vdW-DF3-opt1 gives β-zirconium monosilicide (Cmcm) a density of states within about 0.4 eV of the Fermi level of 0.348 states/eV per atom. hybrid DFT (HSE06) predicts that a Hf_Nb center in Al9WNbTi (Cm) (substituted fraction x = 1/5) has a density of states within about 0.4 eV of the Fermi level of 0.164 states/eV per atom. SCAN predicts that Bi substituting for Sb in Hf5GaSb3 (P63/mcm) (1 in 12) has a density of states within about 0.4 eV of the Fermi level of 0.389 states/eV per atom. DFT (PBEsol) predicts that a neutral Cu-on-V antisite (site 3 of 5) in V12CuGe3 (Pmmm) (32-atom cell) has a density of states within about 0.4 eV of the Fermi level of 1.195 states/eV per atom. hybrid DFT (HSE06) gives a Si_Sb center (site 3 of 3) in ordered Ga0.8Al0.2Sb (F222) (substituted fraction x = 1/15) a density of states within about 0.4 eV of the Fermi level of 0.342 states/eV per atom. hybrid DFT (HSE06) gives a Sc_Sn center (10-fold site) in Sn3Pt2 (P63/mmc) (4.17% Sc substitution) a density of states within about 0.4 eV of the Fermi level of 0.264 states/eV per atom. DFT (PBEsol) predicts that ordered RhAl2.25In0.75 (P1) has a density of states within about 0.4 eV of the Fermi level of 0.316 states/eV per atom and an energy of mixing from RhIn3 and RhAl3 in the Pnma structure of 71.51 meV/atom. hybrid DFT (HSE06) predicts that a Va_Cs^{0} center in Bi2Lu2Cs2S (I4/mmm) (35 atoms/cell) has a density of states within about 0.4 eV of the Fermi level of 0.264 states/eV per atom. DFT (PBEsol) gives Ga2CoTi6 (P-62m) a density of states within about 0.4 eV of the Fermi level of 1.182 states/eV per atom. r²SCAN-L predicts that Zr2HfSe3Te3 (Cm) has a density of states within about 0.4 eV of the Fermi level of 0.208 states/eV per atom. hybrid DFT (HSE06) predicts that Sn5Ge7 (P3) has a density of states within about 0.4 eV of the Fermi level of 0.043 states/eV per atom. MS-PBEl gives a Si_Ga center in Ga2AuPt (P-3m1) (8.33% Si substitution) a density of states within about 0.4 eV of the Fermi level of 0.373 states/eV per atom. DFT (r2SCAN) gives a Zn_Ga center in GaCuNiPd (I-4m2) (substituted fraction x = 1/8) a density of states within about 0.4 eV of the Fermi level of 0.328 states/eV per atom. DFT (PBEsol) predicts that Ta substituting for Y in CaYPd4Al2 (P-6m2) (1 in 4) has a density of states within about 0.4 eV of the Fermi level of 0.527 states/eV per atom. BEEF-vdW predicts that ordered Mo1.5W1.5Ir2Ni (Imm2) has a density of states within about 0.4 eV of the Fermi level of 0.804 states/eV per atom. DFT (PBEsol) predicts that a Cu_Ni^{0} center in CuNi4Ti (F-43m) (24 atoms/cell) has a density of states within about 0.4 eV of the Fermi level of 0.716 states/eV per atom. HISS gives a Zr_Mo^{0} center in ordered ZrW0.5Mo0.5C2 (P2/m) (32 atoms/cell) a density of states within about 0.4 eV of the Fermi level of 0.232 states/eV per atom. DFT (PBEsol) predicts that a N_C center in GaFeMn2C (P2/m) (substituted fraction x = 1/6) (remark: doubtful: it relaxed to a cell whose proportions differ from the given one's by over 8%) has a density of states within about 0.4 eV of the Fermi level of 0.822 states/eV per atom, a spin polarisation near the Fermi level of -23.80 %, a net spin moment of the cell of 18.12 μB and a largest spin moment on one atom of 1.185 μB. DFT (PBEsol) gives a Va_Sb^{0} center (site 1 of 2) in ordered InAs0.4Sb0.6 (C2/m) (30 atoms/cell) a density of states within about 0.4 eV of the Fermi level of 0.466 states/eV per atom. DFT-LDA predicts that Li substituting for Cu in IrRhCuSi (F-43m) (1 in 8) has a density of states within about 0.4 eV of the Fermi level of 0.409 states/eV per atom. r²SCAN+rVV10 gives a Va_Cu^{0} center in Al5CuMn4 (P4/mmm) (40 atoms/cell) a density of states within about 0.4 eV of the Fermi level of 0.458 states/eV per atom, a spin polarisation near the Fermi level of -27.46 %, a net spin moment of the cell of 43.49 μB and a largest spin moment on one atom of 2.988 μB. AM05 gives Ag3Pt (Pm-3m) a density of states within about 0.4 eV of the Fermi level of 0.358 states/eV per atom. DFT-LDA gives a F_i^{0} center in PdF5 (C2/c) (36 atoms/cell) a density of states within about 0.4 eV of the Fermi level of 0.791 states/eV per atom. rVV10 gives an Au_Fe center (next to 4 Fe and 4 Ga) in D03 GaFe3 (Fm-3m) (substituted fraction x = 1/24) a density of states within about 0.4 eV of the Fermi level of 0.932 states/eV per atom, a spin polarisation near the Fermi level of -32.19 %, a net spin moment of the cell of 47.25 μB and a largest spin moment on one atom of 2.409 μB.